DFT results

| Compound | Space group | Case | Method | Result | expt. |
|---|---|---|---|---|---|
| tetragonal TaPd | P4/nmm | Pd-site Lu (Lu_Pd), 1 out of 16 | hybrid DFT (HSE06) | substitution energy 2.72 eV | - |
| monoclinic Co5Ni2 | C2/m | - | DFT (r2SCAN) | energy of formation -0.02 eV per atom | - |
| monoclinic CrTe2I | C2/m | nanosheet, 1-layer slab | HSE06+D3(BJ) | hole mass (harmonic mean over directions) 0.345 m_e; largest spin moment on one atom 3.427 μB | - |
| CaF2 | Fm-3m | - | HISS | calculated band gap 10.50 eV | band gap = 12.5 eV |